DFT results

r2SCAN run on As dangling bond (backed by one Al, one Ga and one In) with added H near the interface of Al2O3 on As-terminated In0.5Ga0.5As(001), depth 1.1 Å in the In0.5Ga0.5As, upper As-terminated (001) face against Al2O3, interface 1 (remark: one site in one model; a lower structure may be missing; not checked against measurements) finished: binding energy (positive if bound) relative to interstitial H 9.1 Å into the In0.5Ga0.5As (Fermi level at the VBM of In0.5Ga0.5As) = 1.01 eV, binding energy (positive if bound) relative to interstitial H 9.1 Å into the In0.5Ga0.5As (Fermi level at mid-gap of In0.5Ga0.5As) = 1.21 eV, binding energy (positive if bound) relative to interstitial H 9.1 Å into the In0.5Ga0.5As (Fermi level at the CBM of In0.5Ga0.5As) = 1.40 eV